{"formula": "AlTi6Ge", "sg": "No. 187", "xc": "r²SCAN", "volume [Å³ per atom]": 16.2}
{"formula": "Ti2OsIr2Ge2", "sg": "F-43m", "xc": "r²SCAN", "volume [Å³ per atom]": 15.5}
{"formula": "Pb2Cs2O3", "sg": "No. 63", "xc": "HSE", "formation energy [eV per atom]": -1.20}
{"formula": "In2Pd6B", "sg": "No. 225", "case": "(331) slab", "xc": "r²SCAN", "work function [eV]": 4.49}
{"formula": "V2MgF12", "sg": "No. 159", "xc": "r2SCAN+U+rVV10", "formation energy [eV per atom]": -3.02}
{"formula": "CdIn2Te4", "sg": "I-42m", "xc": "r²SCAN", "electronic permittivity by r2SCAN": 8.58}
{"formula": "perovskite SnCdO3", "xc": "r²SCAN", "formation energy [eV per atom]": -1.64}
{"formula": "Cu2Te3", "sg": "No. 12", "case": "(001) slab", "xc": "RPBE", "adsorption energy of CO by RPBE [eV]": -0.01, "adsorption energy of COOH by RPBE [eV]": 0.26, "adsorption energy of CO less that of COOH by RPBE [eV]": -0.27}
{"formula": "Al2GeC", "sg": "No. 194", "xc": "r²SCAN", "shear modulus [GPa]": 79, "Young's modulus [GPa]": 197}
{"formula": "Be2MnAs2", "sg": "No. 164", "xc": "r²SCAN", "net magnetic moment [μB per atom]": 0.00}
{"formula": "Ir2SiO6", "sg": "No. 65", "xc": "HSE", "volume [Å³ per atom]": 9.7}
{"formula": "Al2ZnTe4", "sg": "No. 82", "case": "(101) slab", "xc": "r2SCAN+rVV10", "surface energy [J/m²]": 0.59}